With r2SCAN, we obtain for CuBr in P6_3/mmc an energy offset between the first and second valence bands of 0.00 eV.
Calculations on AgC12N2H8Cl in C2 with r²SCAN+rVV10 yield a conduction-band effective mass of 3.50 m₀.
Calculations on PdTeSe in P2_1/m with r2SCAN yield a Fermi-level DOS including spin-orbit effects of 0.41 per eV per atom.
With r2SCAN, we obtain for Zr2RhGe2 in P4/mbm a 4p-projected electron count per Ge site in the occupied bands of 2.9 and a mean energy of the filled germanium 4p states measured from the Fermi level of -3.80 eV.
Calculations on CaLaAuIn in F-43m with r2SCAN yield a 5d-projected electron count per La site in the occupied bands of 2.4, a mean energy of the filled lanthanum 5d states measured from the Fermi level of -2.05 eV, a 4f-projected electron count per La site in the occupied bands of 0.1, a mean energy of the filled lanthanum 4f states measured from the Fermi level of -1.47 eV, a 5d-projected electron count per Au site in the occupied bands of 9.7 and a mean energy of the filled gold 5d states measured from the Fermi level of -4.34 eV.
With r2SCAN, we obtain for KTlH2Cl4 in I422 a hole effective mass in the ab plane of 0.98 m₀ and a c-axis hole mass mh,c of 0.59 m₀.
With r2SCAN, we obtain for Pd3In2P in Cmcm a width of the hyperbolic region of 0.00 eV and a ⟨ε2^inter⟩ (800–2500 nm) of 30.
Calculations on Ta2RhIrGe2 in Pm with r²SCAN + SOC yield a spin splitting of the valence band of 0.00 meV, a valence-band spin-splitting coefficient α of 0.07 eV Å, an energy separation of the spin-split conduction bands of 0.00 meV and a linear spin-splitting coefficient of the conduction band of 0.07 eV Å.
Calculations on Ba10Ag4Au in R-3m with r2SCAN yield a ρλ along the worst axis of 22.7 ×10⁻¹⁶ Ω m².
Calculations on PtGeSb in P2_1/c with r2SCAN yield a calculated Eg of 0.00 eV.
With r²SCAN shifted to the HSE06 gap + SOC, we obtain for Cs4CdU3O12 in Im-3m a RI (long-wavelength limit) of 2.08, a high-frequency dielectric constant of 4.33, a 589 nm refractive index of 2.15, an Abbe value of 20, a direct-transition absorption onset at α = 1 × 10⁴ cm⁻¹ of 3.34 eV and a calculated blueshift of the absorption onset from the bandgap of 0.22 eV.
With r2SCAN, we obtain for SrBeNpN3 in P2_1/m a conduction-band effective mass of 1.90 m₀.